We ran PBEsol on Ni2CuSn (space group I4/mmm) (under biaxial strain of -2% in the (001) plane) and found that its lowest optical phonon at the zone centre (negative if imaginary) is 144.1 cm⁻¹.